Computed values

[r²SCAN] Ca3PtO6 (R-3): C15 = 6.6 GPa